Computed values

Crystal & Space group & Functional & Result \\
\hline
Nb2Br8Cl & P-1, no. 2 & r2SCAN+rVV10 & niobium electric field gradient (V_zz) -5.66 ×10²¹ V/m²; asymmetry parameter η of the Nb EFG tensor 0.41; magnitude of C_Q(Nb) 43.8 MHz; highest NQR transition frequency for Nb 7.19 MHz; chlorine electric field gradient (V_zz) 14.5 ×10²¹ V/m²; asymmetry parameter η of the Cl EFG tensor 0.60 \\
KSn(SO4)F & P-1, no. 2 & r2SCAN & sulfur electric field gradient (V_zz) -1.69 ×10²¹ V/m²; asymmetry parameter η of the S EFG tensor 0.74; magnitude of C_Q(S) 2.83 MHz; highest NQR transition frequency for S 1.54 MHz; fluorine electric field gradient (V_zz) 7.83 ×10²¹ V/m²; asymmetry parameter η of the F EFG tensor 0.10 \\
KLiSO4 & P63 & r2SCAN & potassium electric field gradient (V_zz) -1.50 ×10²¹ V/m²; asymmetry parameter η of the K EFG tensor 0.00; magnitude of C_Q(K) 2.19 MHz; highest NQR transition frequency for K 1.09 MHz; lithium electric field gradient (V_zz) 0.053 ×10²¹ V/m²; asymmetry parameter η of the Li EFG tensor 0.00 \\
CsTiON & Pca21, no. 29 & r2SCAN & cesium electric field gradient (V_zz) 4.96 ×10²¹ V/m²; asymmetry parameter η of the Cs EFG tensor 0.61; magnitude of C_Q(Cs) 0.411 MHz; highest NQR transition frequency for Cs 0.085 MHz; titanium electric field gradient (V_zz) 2.99 ×10²¹ V/m²; asymmetry parameter η of the Ti EFG tensor 0.67 \\
Fe2PdCl8 & C2/m, no. 12 & r2SCAN+U+rVV10 & iron electric field gradient (V_zz) 7.75 ×10²¹ V/m²; asymmetry parameter η of the Fe EFG tensor 0.70 \\
Mg7Bi & P-6m2, no. 187 & r2SCAN & bismuth electric field gradient (V_zz) 14.4 ×10²¹ V/m²; asymmetry parameter η of the Bi EFG tensor 0.00; magnitude of C_Q(Bi) 147 MHz; highest NQR transition frequency for Bi 24.5 MHz \\
V6CS2 & C2/m, no. 12 & r2SCAN & carbon electric field gradient (V_zz) 0.43 ×10²¹ V/m²; asymmetry parameter η of the C EFG tensor 0.13; sulfur electric field gradient (V_zz) 1.87 ×10²¹ V/m²; asymmetry parameter η of the S EFG tensor 0.99; magnitude of C_Q(S) 3.13 MHz; highest NQR transition frequency for S 1.81 MHz \\
Mg2Ag5Ga4 & P-1 & r2SCAN & magnesium electric field gradient (V_zz) 0.69 ×10²¹ V/m²; asymmetry parameter η of the Mg EFG tensor 0.92; magnitude of C_Q(Mg) 3.31 MHz; highest NQR transition frequency for Mg 0.886 MHz \\
C30H44N2O4 & P-1 & r2SCAN+rVV10 & nitrogen electric field gradient (V_zz) -8.91 ×10²¹ V/m²; asymmetry parameter η of the N EFG tensor 0.21; magnitude of C_Q(N) 4.40 MHz; highest NQR transition frequency for N 3.53 MHz \\
MgMnWO6 & P42nm & r2SCAN+U & magnesium electric field gradient (V_zz) 0.39 ×10²¹ V/m²; asymmetry parameter η of the Mg EFG tensor 0.87; magnitude of C_Q(Mg) 1.89 MHz; highest NQR transition frequency for Mg 0.512 MHz; manganese electric field gradient (V_zz) 1.22 ×10²¹ V/m²; asymmetry parameter η of the Mn EFG tensor 0.40 \\
LaPdAg & P-62m, no. 189 & r2SCAN & lanthanum electric field gradient (V_zz) 3.07 ×10²¹ V/m²; asymmetry parameter η of the La EFG tensor 0.09; magnitude of C_Q(La) 15.3 MHz; highest NQR transition frequency for La 3.27 MHz; silver electric field gradient (V_zz) -5.38 ×10²¹ V/m²; asymmetry parameter η of the Ag EFG tensor 0.38 \\
Fr(O2)4 & Immm, no. 71 & r2SCAN & francium electric field gradient (V_zz) 11.3 ×10²¹ V/m²; asymmetry parameter η of the Fr EFG tensor 0.45 \\
BaPd2As & I41/amd, no. 141 & r2SCAN+rVV10 & barium electric field gradient (V_zz) 9.38 ×10²¹ V/m²; asymmetry parameter η of the Ba EFG tensor 0.00; magnitude of C_Q(Ba) 53.5 MHz; highest NQR transition frequency for Ba 26.8 MHz; arsenic electric field gradient (V_zz) -4.28 ×10²¹ V/m²; asymmetry parameter η of the As EFG tensor 0.00 \\
Zr6Ni7Al16 & Fm-3m, no. 225 & r2SCAN & zirconium electric field gradient (V_zz) 4.86 ×10²¹ V/m²; asymmetry parameter η of the Zr EFG tensor 0.00; magnitude of C_Q(Zr) 20.7 MHz; highest NQR transition frequency for Zr 6.21 MHz \\
MgTi4Ni5 & P4/mmm, no. 123 & r2SCAN & magnesium electric field gradient (V_zz) -0.98 ×10²¹ V/m²; asymmetry parameter η of the Mg EFG tensor 0.00; magnitude of C_Q(Mg) 4.71 MHz; highest NQR transition frequency for Mg 1.41 MHz \\
Pd3Ag & Cmmm & r2SCAN & silver electric field gradient (V_zz) 1.84 ×10²¹ V/m²; asymmetry parameter η of the Ag EFG tensor 0.11 \\
ScTiIrO6 & P-31c, no. 163 & r2SCAN & scandium electric field gradient (V_zz) -1.00 ×10²¹ V/m²; asymmetry parameter η of the Sc EFG tensor 0.00; magnitude of C_Q(Sc) 5.31 MHz; highest NQR transition frequency for Sc 1.14 MHz; titanium electric field gradient (V_zz) 0.87 ×10²¹ V/m²; asymmetry parameter η of the Ti EFG tensor 0.00 \\
LiBeP & P4/nmm, no. 129 & r2SCAN & lithium electric field gradient (V_zz) -0.016 ×10²¹ V/m²; asymmetry parameter η of the Li EFG tensor 0.00; magnitude of C_Q(Li) 0.016 MHz; highest NQR transition frequency for Li 0.008 MHz; beryllium electric field gradient (V_zz) -0.048 ×10²¹ V/m²; asymmetry parameter η of the Be EFG tensor 0.00 \\
YV2Al20 & Fd-3m, no. 227 & r2SCAN & yttrium electric field gradient (V_zz) 0.00 ×10²¹ V/m²; vanadium electric field gradient (V_zz) -2.40 ×10²¹ V/m²; asymmetry parameter η of the V EFG tensor 0.00; magnitude of C_Q(V) 3.02 MHz; highest NQR transition frequency for V 0.647 MHz \\
CaCuGa & Pnma, no. 62 & r2SCAN & calcium electric field gradient (V_zz) 1.18 ×10²¹ V/m²; asymmetry parameter η of the Ca EFG tensor 0.34; magnitude of C_Q(Ca) 1.16 MHz; highest NQR transition frequency for Ca 0.246 MHz; copper electric field gradient (V_zz) 2.88 ×10²¹ V/m²; asymmetry parameter η of the Cu EFG tensor 0.47 \\
KLiHgS2 & I-4m2, no. 119 & r2SCAN & potassium electric field gradient (V_zz) 0.25 ×10²¹ V/m²; asymmetry parameter η of the K EFG tensor 0.00; magnitude of C_Q(K) 0.360 MHz; highest NQR transition frequency for K 0.180 MHz; lithium electric field gradient (V_zz) -0.046 ×10²¹ V/m²; asymmetry parameter η of the Li EFG tensor 0.00 \\
C28H26CuN4O6 & P-1 & r2SCAN+rVV10 & copper electric field gradient (V_zz) -2.77 ×10²¹ V/m²; asymmetry parameter η of the Cu EFG tensor 0.76; magnitude of C_Q(Cu) 14.7 MHz; highest NQR transition frequency for Cu 8.03 MHz \\
La4BiAsTe2 & P2/m, no. 10 & r2SCAN+rVV10 & bismuth electric field gradient (V_zz) 3.52 ×10²¹ V/m²; asymmetry parameter η of the Bi EFG tensor 0.12; magnitude of C_Q(Bi) 35.9 MHz; highest NQR transition frequency for Bi 5.98 MHz; arsenic electric field gradient (V_zz) 0.90 ×10²¹ V/m²; asymmetry parameter η of the As EFG tensor 0.40 \\
EuZn2Sn2 & P4/nmm, no. 129 & r2SCAN & europium electric field gradient (V_zz) 3.71 ×10²¹ V/m²; asymmetry parameter η of the Eu EFG tensor 0.00; magnitude of C_Q(Eu) 80.9 MHz; highest NQR transition frequency for Eu 24.3 MHz \\